formula & symmetry & case & method & remark & net reaction energy per atom removed [eV] \\
\hline
periodic bulk crystal of ZrF₄ & C2/c & etch reaction ZrF4(s) + 2 H2O(g) → ZrF2(OH)2(g) + 2 HF(g) & r²SCAN+rVV10 & - & 3.69 \\
InF3(01-12) & - & reaction In* + 3 F* + Hacnac(g) → In vacancy + InF2(acnac)(g) + HF(g) (acnac = 4-iminopent-2-en-2-olate) at a top In atom (originally bonded to 6 F), 1.17 nm² cell & r²SCAN+rVV10 & this method missed its lab check on which materials etch & 4.11 \\
ZnF₂(110) with an extra ZnF₂ formula unit & - & reaction Zn* + 2 F* + PMe3(g) → ZnF2(PMe3)(g) at the added Zn atom (originally bonded to 5 F), surface area of 1.65 nm² per cell & RPBE//r²SCAN+rVV10 & not checked against measurements & 0.01 \\
CoCl₂(10-14) with an extra CoCl₂ formula unit & - & reaction Co* + 2 Cl* + THF(g) → CoCl2(THF)(g) at the added Co atom (originally bonded to 4 Cl), surface area of 1.49 nm² per cell & r²SCAN+rVV10 & not checked against measurements & 0.36 \\
(001) SnF₄ surface & - & reaction Sn* + 4 F* + 4 HCOOH(g) → Sn vacancy + Sn(HCOO)4(g) + 4 HF(g) at a top Sn atom (originally bonded to 6 F), surface area of 1.65 nm² per cell & HSE06-D3(BJ)//r²SCAN+rVV10 & r2SCAN+rVV10 missed its lab check on which materials etch & 3.75 \\
F-covered monoclinic ZrO₂(-111), 18.0 F atoms/nm² & - & reaction Zr* + 4 F* + 3 HCOOH(g) → Zr vacancy + ZrF(HCOO)3(g) + 3 HF(g) at a top Zr atom (originally bonded to 6 F; already out on the surface, 6.4 Å from its lattice site), reconstructed surface, 1.33 nm² cell & rev-vdW-DF2//r²SCAN+rVV10 & r2SCAN+rVV10 missed its lab check on which materials etch; the surface has many rebuilt forms, and lower ones may exist; the surface is metastable, as it has a lower form & 2.73 \\
periodic bulk crystal of AlF₃ & R-3c & etch reaction AlF3(s) + 3 Htfac(g) → Al(tfac)3(g) + 3 HF(g) (tfac = trifluoroacetylacetonate) & rev-vdW-DF2//r²SCAN+rVV10 & only r2SCAN+rVV10 has a lab check's verdict & 1.81 \\
(0001) LaF₃ surface & - & reaction La* + 3 F* + 2 CH3SH(g) → La vacancy + LaF(SCH3)2(g) + 2 HF(g) at a top La atom (originally bonded to 9 F), surface area of 1.33 nm² per cell & RPBE//r²SCAN+rVV10 & r2SCAN+rVV10 missed its lab check on which materials etch & 5.06 \\
FeCl2(10-14) & - & reaction Fe* + 2 Cl* + CH4(g) → Fe vacancy + FeCl(CH3)(g) + HCl(g) at a top Fe atom (originally bonded to 5 Cl), 1.50 nm² cell & RPBE//r²SCAN+rVV10 & r2SCAN+rVV10 missed its lab check on which materials etch; includes a rearrangement of the surface; its electronic state is in doubt; the vacancy's form may be peculiar to r2SCAN+rVV10 & 2.13 \\
anatase TiO₂(101) covered with 10.3 F per nm² & - & reaction Ti* + 4 F* + 3 HCOOH(g) → Ti vacancy + TiF(HCOO)3(g) + 3 HF(g) at a top Ti atom (originally bonded to 4 O and 2 F), surface area of 1.16 nm² per cell & RPBE//r²SCAN+rVV10 & r2SCAN+rVV10 missed its lab check on which materials etch & 2.98 \\
periodic bulk crystal of MnCl₂ & R-3m & etch reaction MnCl2(s) + 2 HCOOH(g) → Mn(HCOO)2(g) + 2 HCl(g) & rev-vdW-DF2//r²SCAN+rVV10 & only r2SCAN+rVV10 has a lab check's verdict & 2.33 \\
periodic bulk crystal of Y₂O₃ & Ia-3 & etch reaction 1/2 Y2O3(s) + 3 HCl(g) + en(g) → YCl3(en)(g) + 1.5 H2O(g) (en = ethylenediamine) & HSE06-D3(BJ)//r²SCAN+rVV10 & only r2SCAN+rVV10 has a lab check's verdict & -1.18 \\
(001) CuCl₂ surface & - & reaction Cu* + 2 Cl* + PF3(g) → Cu vacancy + CuCl2(PF3)(g) at a top Cu atom (originally bonded to 4 Cl), surface area of 1.67 nm² per cell & HSE06-D3(BJ)//r²SCAN+rVV10 & not checked against measurements; a lower magnetic state may exist; its electronic state is in doubt & 3.00 \\
CrF₃(01-12), fivefold site & - & reaction Cr* + 3 F* + 3 Hacac(g) → Cr vacancy + Cr(acac)3(g) + 3 HF(g) at a top Cr atom (originally bonded to 5 F), surface area of 1.27 nm² per cell & HSE06-D3(BJ)//r²SCAN+rVV10 & r2SCAN+rVV10 missed its lab check on which materials etch; includes a rearrangement of the surface & 3.62 \\
bare α-Al2O3(0001) & - & reaction Al* + 3 HCl(g) + 2 NMe3(g) → Al vacancy holding 3 H + AlCl3(NMe3)2(g) at a top Al atom (originally bonded to 3 O), 1.37 nm² cell & RPBE//r²SCAN+rVV10 & not checked against measurements & -2.56 \\
(-111) HfF₄ surface & - & reaction Hf* + 4 F* + Sn(acac)2(g) → Hf vacancy + HfF3(acac)(g) + SnF(acac)(g) at a top Hf atom (originally bonded to 6 F), surface area of 1.78 nm² per cell & RPBE//r²SCAN+rVV10 & r2SCAN+rVV10 missed its lab check on which materials etch & 0.64 \\
periodic bulk crystal of CoO & Fm-3m & etch reaction CoO(s) + 2 CH3COOH(g) → Co(CH3COO)2(g) + H2O(g) & HSE06-D3(BJ)//r²SCAN+rVV10 & only r2SCAN+rVV10 has a lab check's verdict; another spin state is close in energy & 0.89 \\
sixfold-coordinated site on ScF₃(100) & - & reaction Sc* + 3 F* + pyridine(g) → Sc vacancy + ScF3(py)(g) (py = pyridine) at a top Sc atom (originally bonded to 6 F), surface area of 1.62 nm² per cell & ωB97M-V//r²SCAN+rVV10 & not checked against measurements; includes a rearrangement of the surface; the vacancy's form may be peculiar to r2SCAN+rVV10 & 3.00 \\
HfF₄(100) with an extra HfF₄ formula unit & - & reaction Hf* + 4 F* + 4 HBr(g) → HfBr4(g) + 4 HF(g) at the added Hf atom (originally bonded to 6 F), surface area of 1.52 nm² per cell & ωB97M-V//r²SCAN+rVV10 & r2SCAN+rVV10 missed its lab check on which materials etch & 2.93 \\
periodic bulk crystal of CaF₂ & Fm-3m & etch reaction CaF2(s) + 2 HNMe2(g) → Ca(NMe2)2(g) + 2 HF(g) & ωB97M-V//r²SCAN+rVV10 & only r2SCAN+rVV10 has a lab check's verdict & 7.98 \\
SrF2(111) & - & reaction Sr* + 2 F* + CO(g) → Sr vacancy + SrF2(CO)(g) at a top Sr atom (originally bonded to 7 F), 1.29 nm² cell & RPBE//r²SCAN+rVV10 & not checked against measurements & 4.85 \\
(110) CoF₂ surface & - & reaction Co* + 2 F* + HCl(g) → Co vacancy + CoFCl(g) + HF(g) at a top Co atom (originally bonded to 5 F), surface area of 1.25 nm² per cell & r²SCAN+rVV10 & this method missed its lab check on which materials etch & 3.97 \\
(100) LiF surface & - & reaction Li* + F* + NH3(g) → Li vacancy + Li(NH2)(g) + HF(g) at a top Li atom (originally bonded to 5 F), surface area of 1.18 nm² per cell & r²SCAN+rVV10 & this method missed its lab check on which materials etch & 5.83 \\
periodic bulk crystal of CdF₂ & Fm-3m & etch reaction CdF2(s) + 2 CO(g) → CdF2(CO)2(g) & r²SCAN+rVV10 & - & 2.79 \\